Computed values

We ran RPBE at r2SCAN's lattice on fluorine on the carbon site paired with vanadium on the silicon site in 4H-SiC (4H polytype, charge -1, Cs symmetry, atom: the defect's F, with 1 Si and 1 V as neighbours) and found that its largest wavenumber from the one-atom partial Hessian (rest of the lattice frozen) is 674 cm^-1.